{"formula": "palladium monosilicide", "sg": "Pnma, no. 62", "case": "free-standing 0.17 nm thick (010) film, 1 atom thick, at 300 K, current in the [100] direction", "xc": "PBEsol + non-self-consistent spin-orbit coupling on rescaled r2SCAN geometries", "remark": "not checked against measurements; as cut, the layer is separate chains rather than a bonded sheet; partly reconstructed from the ideal cut", "ballistic conductance divided by width (Gb/W) [G₀/nm]": 2.33, "ballistic conductance per unit cross-sectional area [×10¹⁵ S/m²]": 1.05, "bulk-normalized ballistic conductance per area": 1.75, "σ/σ_bulk (same constant τ)": 0.793}